Task: estimate the r2SCAN result for the FeCa16Si7O32 (010) surface (No. 1).
Answer: surface energy γ 0.94 J m-2

Task: estimate the HSE06+D3 result for SnAg2Te2S (No. 36).
Answer: atomic volume 28.6 A^3/atom

Task: estimate the r²SCAN+rVV10 result for Sr2Mg5Ag5 intermetallic (No. 47).
Answer: enthalpy of formation -0.18 eV atom⁻¹

Task: estimate the r²SCAN+rVV10 result for the (100) surface of Bi2TeSe5 (Cmcm).
Answer: surface energy γ 0.23 J m-2

Q: What does r2SCAN give for the (112) face of Zr5Hg2In intermetallic (No. 139)?
A: The workfunction is 3.94 eV.

Q: What does r²SCAN+rVV10 give for Fe2TiSi (Fm-3m)?
A: The enthalpy of formation is -0.55 eV atom⁻¹.

Q: What does G0W0 from r²SCAN give for Cd2Si2AsP3 (C2) (start: r²SCAN)?
A: The G0W0-corrected r2SCAN minimum direct band gap is 2.03 eV and the difference between the direct and fundamental band gaps (G0W0 from r2SCAN) is 0.00 eV.

Task: estimate the r2SCAN result for the (0001) surface of Pt3P2S8 (P-3m1).
Answer: ionisation energy 6.47 eV

Q: What does r²SCAN+rVV10 give for the dipotassium tritelluride (111) surface (No. 62)?
A: The surface energy γ is 0.29 J m-2.

Task: estimate the r2SCAN result for the Li3NaSiO4 (110) surface (No. 87) (another cut) (remark: may be polar).
Answer: surface energy γ 1.28 J m-2

Q: What does HSE06 give for LaYO2(O2) (Cm)?
A: The enthalpy of formation is -3.00 eV atom⁻¹.

Q: What does r2SCAN give for Mn3Al2Ge (Cmmm)?
A: The maximum on-site magnetic moment is 3.24 Bohr magnetons, the μ0M is 0.00 T, the modulus of the electron spin polarization P(EF) is 0.00 % and the min(E_non-FM) − EFM is -74 meV per magnetic atom.